Calculated properties

amorphous Al$_{40}$O$_{60}$ (at.%), Ta atom occupying an Al site (Ta$_{\mathrm{Al}}$) | HSE06 (remark: this method missed its lab check; a learned potential made the glass) | standard deviation over sites of the vertical level above valence band (charge +2 to +1) 0.17 eV | standard deviation over sites of the vertical level above valence band (charge +1 to +2) 0.26 eV | standard deviation over sites of the vertical level above valence band (charge 0 to +1) 0.43 eV | standard deviation over sites of the vertical level above valence band (charge -1 to 0) 0.34 eV
amorphous Si$_{36.36}$N$_{18.18}$O$_{45.45}$ (at.%), Zr atom occupying a Si site (Zr$_{\mathrm{Si}}$) | HSE06 (remark: this method missed its lab check in oxides; a learned potential made the glass; HSE06 spreads holes too much in silica; often inside a band) | standard deviation over sites of the vertical level above valence band (charge 0 to -1) 0.60 eV
amorphous ZrO2, Be on Zr's site | HSE06 (remark: this method missed its lab check; a learned potential made the glass; only 2 of 6 sites gave a value) | standard deviation over sites of the vertical level above valence band (charge -1 to -2) 0.07 eV
amorphous Si$_{40}$N$_{40}$O$_{20}$ (at.%), Ge atom occupying a Si site (Ge$_{\mathrm{Si}}$) | HSE06 (remark: this method missed its lab check in oxides; a learned potential made the glass; often inside a band) | standard deviation over sites of the vertical level above valence band (charge -1 to -2) 0.46 eV
amorphous HfO2, Ru on Hf's site | HSE06 (remark: this method missed its lab check; a learned potential made the glass; only 3 of 6 sites gave a value) | standard deviation over sites of the vertical level above valence band (charge +1 to +2) 0.29 eV
amorphous Hf2Si2O5N2, S on O's site | HSE06 (remark: this method missed its lab check in oxides; a learned potential made the glass) | standard deviation over sites of the vertical level above valence band (charge +1 to 0) 0.48 eV
amorphous N$_{57.14}$Si$_{42.86}$, Br in an interstitial position (Br$_{\mathrm{i}}$) | HSE06 (remark: this method missed its lab check in oxides; a learned potential made the glass; only 2 of 6 sites gave a value) | standard deviation over sites of the vertical level above valence band (charge -1 to 0) 0.25 eV